Mg$_2$CdZn$_5$O$_8$ (Pm) | PBEsol | atomic volume 12.4 Å³ per atom
Hf2TiN2 (C2/m), (001) surface, 11.3 Å film | r2SCAN | E$_{surf}$ 2.46 J m-2
zinc-blende aluminum phosphide, substitutional Te impurity at the Al site, 6.25% Te-doped | HSE06 (remark: doubtful) | calculated widest band gap in the vicinity of the Fermi level 0.750 eV | total magnetization of the cell 0.250 μB | maximum spin magnetic moment on a single atom 0.070 μB; vs experimental value: undoped AlP (zincblende, F-43m): band gap 2.43 eV (300 K, indirect)
A15 Nb$_3$Si, substitutional Pd impurity at the Si site, site fraction 1/8 | HSEsol | electronic density of states near the Fermi level (within about 0.4 eV) 0.781 states/eV per atom
Ti$_5$Pd$_3$ (P4/mmm), neutral antisite Pd on the Ti sublattice (site 3 of 3), Ti-rich limit, 32-atom supercell | PET-MAD-S 1.6 (machine-learned potential) | defect formation energy 1.25 eV
Ta$_2$Nb$_3$CN$_4$ (P$\bar{6}$m2), substitutional O impurity at the N site (next to 3 Nb and 3 Ta), site fraction 1/16 | PBEsol | electronic density of states near the Fermi level (within about 0.4 eV) 0.272 states/eV per atom
Sn4S6SeTe (R3m), neutral S vacancy (site 2 of 2), 24-atom cell | PBE0 | calculated widest band gap in the vicinity of the Fermi level 0.991 eV | calculated energy gap between occupied and unoccupied states 0.991 eV
Ni$_3$GeSe$_4$ (I$\bar{4}$2m) | PBEsol+DMFT | calculated electronic band gap 0.00 eV
D019 MoRh3 (P63/mmc) | HSE06 | calculated electronic band gap 0.00 eV
Ti$_2$Cu$_3$ (I4/mmm) | r2SCAN+D3(BJ)-ATM | electronic density of states near the Fermi level (within about 0.4 eV) 0.633 states/eV per atom | spin polarisation near the Fermi level 0.99 % | maximum spin magnetic moment on a single atom 0.513 μB
GdTaO4 (P2/c) | PBEsol+SOC | maximum spin magnetic moment on a single atom 6.742 μB | maximum absolute site-resolved orbital moment m$_{orb}$ 0.015 μB
La$_2$Pt$_4$AlSi$_3$ (C222), neutral Si interstitial, 30-atom supercell, referenced to the pure elements | SevenNet-l3i5 (machine-learned potential) | defect formation energy 1.56 eV
AuCuZn$_2$ (100) surface (Pmmn), film thickness 6.6 Å | HSE06 | calculated electronic band gap 0.00 eV
Mo$_4$S$_5$Se$_2$Te (Pm) | LDA (remark: doubtful) | average electron effective mass 0.63 m₀
RaCa$_2$Sb$_2$ (P$\bar{3}$m1), substitutional Sn impurity at the Sb site, site fraction 1/12 | AM05 (remark: doubtful: it includes the strain energy of another functional's geometry) | substitution energy 1.97 eV
ordered In$_{0.8}$Ga$_{0.2}$N (I4/m) | PET-MAD-S 1.6 (machine-learned potential) | formation energy from the elements 0.03 eV per atom